Within r²SCAN with the RPA's correction, a neutral missing Cl atom (v_{Cl}) in calcium magnesium chloride CaMg2Cl6 (space group P-31m) is found to have a RPA-corrected vacancy formation energy of the most electronegative element of 5.12 eV.